Simulation summary

At the r2SCAN meta-GGA level, the neutral Vac_{Pt} defect in W2Ir5Pt (space group Amm2) (32-atom cell) shows a mean radial displacement of the defect's first coordination shell (positive outward) of -0.056 Å and a greatest distance moved by any host atom of 0.110 Å.

According to PET-OMat-S (machine-learned potential), a neutral Cs vacancy (next to 2 As, 4 Ca, 4 Cs and 4 P) in Cs2Ca2PAs (space group P4mm) (48-atom cell, from the pure elements) has a formation energy of 0.83 eV.

According to rev-vdW-DF2, MgLaIrGe2 (space group I-4m2) (remark: doubtful: it includes the strain energy of another functional's geometry) has a ΔE_f of -0.56 eV per atom.

According to HSE06 hybrid DFT, CaO3(010) surface (space group Aea2) (9.1 Å film) has a computed minimum vertical band gap of 4.821 eV.

According to HISS, Ag2GaS3(010) surface (space group Cc) (12.0 Å film) has an average DOS within approximately ±0.2 eV of the Fermi level of 0.500 states/eV per atom.

According to HSE06 hybrid DFT, the (010) surface of In4GaAs4Sb (space group Cm) (6.5 Å film) has an electron affinity (EA) of 4.29 eV.

According to MACE-MPA-0 (machine-learned potential), YRhPO (space group P4/nmm) has a VRH shear modulus G of 39.78 GPa, a VRH-averaged elastic modulus E of 107.0 GPa, a C11 of 225.2 GPa, a C12 of 84.45 GPa, a C13 of 78.48 GPa and a C33 of 133.6 GPa.

According to r²SCAN+SOC, the neutral Vac_{Sb} defect in Ga4NP2Sb (space group Pmm2) (32-atom cell, from the pure elements) (remark: doubtful: it includes the strain energy of another functional's geometry) has a formation energy of 0.14 eV.

At the r2SCAN meta-GGA level, the Au_{Pd} defect (9-fold site) in CaPd4Ga6 (space group P-6m2) (1 in 12) shows a lattice parameter a of 7.371 Å, a c-axis length of 4.006 Å, an average bond length at the dopant site (9 nearest neighbors) of 2.688 Å and a change in cell volume per atom of 0.833 %.

At the r2SCAN meta-GGA level, the neutral Vac_{Se} defect (site 3 of 6) in RaGa2SiSe6 (space group P1) (30-atom cell) shows a computed widest DOS gap near the Fermi level E_F of 2.290 eV and a computed E_gap (HOMO-LUMO) of 2.290 eV.

At the r2SCAN meta-GGA level, Lu3ScNb4Si4 (space group I4mm) shows a ρ of 7.505 g/cm^3, an average nearest-neighbor distance of 2.781 Å, a lattice parameter a of 5.580 Å, a c-axis length of 14.98 Å, a mean separation ⟨d⟩ between scandium and its 5 closest neighbors of 2.901 Å and a mean separation ⟨d⟩ between lutetium and its 5 closest neighbors of 2.905 Å.

At the PET-OMat-S (machine-learned potential) level, In4AsNSb2 (space group Pm) shows an isotropic aggregate V_P of 3.626 km s⁻¹, a speed of sound (shear waves, polycrystal) of 1.947 km s⁻¹ and a θ_D^el of 211.4 K.